Computed values

MgHfCl6 (P-31c) | r²SCAN+rVV10 | net spin moment 0.00 μB per atom
Ta2SiC (P6_3/mmc) | r²SCAN | net spin moment 0.00 μB per atom
BaNiGe (Pnma) | LDA | net spin moment 0.00 μB per atom
VMoC (P3m1) | PBEsol | net spin moment 0.00 μB per atom
NdGaSb2 (I-42d) | HSE06 (remark: 4f moments left out) | net spin moment 0.00 μB per atom
MnZr7Mo8O32 (P1) | r²SCAN+U | net spin moment 0.40 μB per atom
LiMgPd2 (Fm-3m) | r²SCAN | net spin moment 0.00 μB per atom
PbSb2O6-type CaSb2O6 | r²SCAN | net spin moment 0.00 μB per atom
In5Se (C2/m) | r²SCAN | net spin moment 0.00 μB per atom
YSc24In7S48 (R3) | r²SCANh | net spin moment 0.00 μB per atom
ellisite (Tl3AsS3) | r²SCAN | net spin moment 0.00 μB per atom
Cs2Si2Se5 (C2/c) | r²SCAN+rVV10 | net spin moment 0.00 μB per atom